Calculated properties

Formula, Symmetry, System, Method, Energy relative to the unstrained cell [meV/atom], "Mean in-plane stress, positive in tension [GPa]"
CdHg3Zn3Te7, R3m, +1.2% biaxial strain in the (0001) plane, SevenNet-l3i5 (machine-learned potential), 2.098, 0.822